Computed values

RPA, on RPBE's structures predicts that a (001)-oriented surface of Zn₃Sr₄Ge in Pmm2 (sites: 1) has a ΔE_N* (RPA) of -0.81 eV.